Simulation summary

crystal	theory	remark	result
Pnma BaI2(100) on P63mc MgTe(11-20)	r2SCAN+rVV10	-	work of separation 0.573 J m⁻²; minimum distance across the interface d_min 2.79 Å; interface dipole potential step ΔV -0.235 eV
PdS(101) deposited on Si(110), coincidence cell 2	r2SCAN+rVV10	-	work of separation 2.06 J m⁻²; minimum distance across the interface d_min 2.21 Å; interface dipole potential step ΔV 0.326 eV
Cr(110)/bixbyite-structured Sc2O3(110) interface	r2SCAN+rVV10	this method failed a lab check: a work of adhesion's change between two substrates	work of separation 1.70 J m⁻²; metal–substrate work of adhesion W_a (not exceeding 2σ_metal) 1.70 J m⁻²; Young's contact angle 117 deg
Pm-3m MgPd(110) on R3m MoS2(0001)	r2SCAN+rVV10	this method failed a lab check: work of separation	work of separation 0.919 J m⁻²